compound & space group & case & theory & remark & result & measured \\
\hline
ordered RbInSe1.5S0.5 & Pm, No. 6 & - & SevenNet-l3i5 (machine-learned potential) & - & incompressibility 33 GPa & - \\
Ca3AsP2 & P-62m, No. 189 & Ga_{As}, 1 in 6 & r²SCAN & - & substitution energy 2.08 eV & - \\
Ag3Cu2 & I4/mmm, No. 139 & (110)-oriented surface, 4.0 Å film & r²SCAN+D4 & - & surface energy σ 1.42 J/m^2 & - \\
CsZnBr3 & C2/m, No. 12 & - & HSE06 & - & calculated smallest direct gap 5.062 eV & - \\
HfTi2O6 & P1, No. 1 & neutral v_{O} (site 1 of 6), 36-atom cell & GGA-PBEsol & doubtful: two programs disagree under PBEsol & M_tot per cell 2 Bohr magnetons & - \\
12H polytype of cadmium iodide & P-3m1, No. 164 & atomically thin sheet, 2 layers & HSE06+D3 & - & calculated bandgap energy 3.38 eV & bulk CdI2 (phase not stated): band gap 3.5 eV \\
Sr2Ag2ZrS5 & C2/m, No. 12 & - & GGA-PBEsol & without LO-TO splitting & maximum zone-center phonon frequency (no LO-TO splitting) 335 cm^-1 & - \\
Zr4O4Te3S & Cm, No. 8 & - & SevenNet-0 (machine-learned potential) & doubtful: it includes the strain energy of another functional's geometry & mixing energy relative to ZrOTe and ZrOS in the P63mc structure 15.26 meV atom⁻¹ & - \\